At the DFT-r2SCAN level, TlBi(012) surface (space group P21/m, #11) (remark: perhaps lowered by a distortion) shows a surface energy σ of 0.22 J/m2.